| Crystal | Symmetry | System | Theory | Result | observed |
|---|---|---|---|---|---|
| Al2WO6 | P42/mnm | - | r2SCAN meta-GGA | energy of formation -2.9 eV per atom | - |
| tetragonal HfTi₂Mn₂H₂ | I4/mmm | - | r2SCAN meta-GGA | largest atomic moment 3.24 μB; magnetisation 0.45 T; size of the spin polarisation at Fermi level 41 %; lead of parallel spins over the best other order 31 meV per magnetic atom | - |
| triclinic Sr₁₀Mg₅WMo₄O₃₀ | P-1 | - | HSE06 hybrid DFT | computed band gap with spin-orbit coupling 3.59 eV | - |
| cubic Ca₂RuH₆ | Fm-3m | - | r²SCANh | net moment 0.0 μB per atom | - |
| triclinic SrMnO₂(SO₄) | P-1 | - | r²SCAN+U | energy of formation -2.2 eV per atom | - |
| K2Hg(TeO3)2 | P-1 | (010) surface | r2SCAN meta-GGA | surface energy 0.1 J/m² | - |
| tetragonal VMn₄B₃(105) slab | I4/mcm | - | r2SCAN meta-GGA | surface energy 2.6 J/m² | - |
| orthorhombic HfTi₁₀MnB₂₄(043) slab | Cmmm | - | r2SCAN meta-GGA | work function 4.4 eV | - |
| WRe4C2N | P-6m2 | - | r2SCAN meta-GGA | volume 11 Å³ per atom | - |
| tetragonal Y₂Zn₂Se₅ | I4/mmm | - | r²SCAN+rVV10 | volume 26 Å³ per atom | - |
| orthorhombic Tl₂GeS₃ | Cmc2₁ | - | r2SCAN meta-GGA | density 5.40 g/cm³; energy above competing phases 67 meV/atom; cohesive energy 3.26 eV/atom | Tl2GeS3 (triclinic, P-1): density 5.83 g/cm³ (directly measured density) |
| tetragonal YZr₂NbO₈(112) slab | I-42m | - | r2SCAN meta-GGA | surface energy 1.2 J/m² | - |